PtAgBi₆ [R3̄] by r2SCAN+rVV10 -> interband ε_2 at 0.5 eV 157, interband ε_2 at 0.75 eV 112, interband ε_2 at 1 eV 72, interband ε_2 at 1.25 eV 48, interband ε_2 at 1.5 eV 35, interband ε_2 at 2 eV 21
LiNiH3 [Pm-3m] by r2SCAN meta-GGA -> PDOS(E_F) of nickel 3d orbitals per eV per atom of Ni 0.39, PDOS(E_F) of hydrogen 1s orbitals per eV per atom of H 0.068
Sm5V2O12 [C2/m] by r2SCAN+U -> volume per atom 13.6 Å^3/atom
Mg₄Pd₂AgAu [R3̄m] by r2SCAN meta-GGA -> Fermi-level density of states g(E_F) in the presence of SOC 0.33 per eV per atom
YGa3Al2 [C2/c] by r2SCAN meta-GGA -> interband ε_2 at 3 eV 19, interband ε_2 at 5 eV 6.2
TmMgGa [P6̄2m] by r2SCAN meta-GGA -> interband ε_2 at 0.5 eV 23, interband ε_2 at 0.75 eV 31, interband ε_2 at 1 eV 41, interband ε_2 at 1.25 eV 42, interband ε_2 at 1.5 eV 41, interband ε_2 at 2 eV 30
EuPdZn [Pnma] by r2SCAN meta-GGA -> magnetic moment per atom 2.37 μ_B/atom
VRh₃Ge₂ [Imma] by r2SCAN meta-GGA -> mean atoms-in-molecules (AIM) charge on V 1.02 e, mean atoms-in-molecules (AIM) charge on Rh -0.57 e, mean atoms-in-molecules (AIM) charge on Ge 0.35 e